Computed values

formula & symmetry & case & method & remark & result \\
\hline
WSTe & Cm & sheet, 2 layers & r²SCAN+rVV10 & - & calculated band-gap energy 1.10 eV \\
Pd & - & - & PBEsol & doubtful: the average over energy may be far from the value at the Fermi level itself, and can even change the other way & density of states within about 0.4 eV of the Fermi energy 1.653 states/eV per atom \\
zinc-blende BP & - & (110) face, 11.2 Å film & r²SCAN+D3(BJ) & - & valence band maximum below the vacuum level 5.74 eV \\
Mo$_4$S$_5$Se$_3$ & No. 156 & In replacing Mo (InMo) (site 1 of 4), 1 in 12 & PET-OMat-S+D3(BJ) (machine-learned potential) & - & substitutional energy 4.28 eV \\
Ga$_4$TeSe$_3$ & No. 156 & neutral interstitial Ga (Ga$_{\mathrm{i}}$), 32-atom cell, from the pure elements & vdW-DF-cx & doubtful: it includes the strain energy of another functional's geometry & ΔE$_f$ 1.66 eV \\
MnAuZn$_2$ & No. 123 & - & PBEsol & - & C12 78.09 GPa; C13 123.0 GPa; C33 143.8 GPa; C44 67.04 GPa; maximum site-projected spin moment 2.642 Bohr magnetons; polycrystalline Poisson's ratio ν (Hill average) 0.349 \\
Mg$_2$CdZn$_2$CuO$_6$ & No. 8 & - & PBE & - & average distance between Zn and its 4 nearest neighbours 2.010 angstrom; average distance between Cu and its 4 nearest neighbours 1.998 angstrom \\
BiSbTe$_2$ & No. 156 & neutral vacant Bi site (VBi) (site 1 of 3), 36-atom cell, from the pure elements & PBE+D3(BJ) & doubtful & ΔE$_f$ 1.86 eV \\
Pd$_6$GeSi$_2$ & No. 143 & Bi replacing Si (BiSi) (site 1 of 2), 1 in 6 & PBE & - & substitutional energy 1.72 eV \\
Al$_4$PAs$_2$Sb & No. 156 & (11$\bar{2}$0) face, 8.2 Å film & vdW-DF-cx & - & calculated E$_g$^dir 1.409 eV \\
Sn2GeSi & R3m & In substituting for Sn (next to 1 Ge and 3 Si), 1 in 14 & r2SCAN & doubtful: it includes the strain energy of another functional's geometry & substitutional energy 0.21 eV \\
Pb$_5$SSe$_4$ & No. 71 & (100) face, 8.7 Å film & PBE & - & electron affinity 3.66 eV \\
Fe4Ni & I4/mmm & - & PBE & - & length of lattice vector a 2.867 angstrom; length of lattice vector c 14.21 angstrom; mass per unit volume 8.024 g/cm3; mean NN distance 2.474 angstrom; minimum distance between any two atoms 2.473 angstrom \\
In$_2$AlSb$_3$ & No. 119 & Cd replacing Al (CdAl), 1 in 5 & TPSS & doubtful: it includes the strain energy of another functional's geometry & substitutional energy 0.46 eV \\
In$_2$SeS & No. 164 & isolated sheet, 1 layer & HSE06@PBE & - & calculated E$_g$^dir 2.502 eV \\
HfSeS & Cm & sheet, 1 layer & PBE+D3(BJ) & - & valence band maximum below the vacuum level 5.84 eV \\